First-principles data

When AlMgScZr (F$\bar{4}$3m) is calculated with r²SCAN, the formation energy is -0.2 eV per atom. When C$_{10}$H$_{10}$N$_{2}$O$_{7}$S$_{2}$Zn$_{2}$ (C2/c) is calculated with r2SCAN+rVV10, the formation energy is -0.5 eV per atom. When O$_{12}$P$_{4}$V (P2$_{1}$) is calculated with r2SCAN+U, the formation energy is -2.3 eV per atom. When Au$_{2}$Rb$_{5}$Te (I4/mcm) is calculated with r²SCAN, the formation energy is -0.6 eV per atom.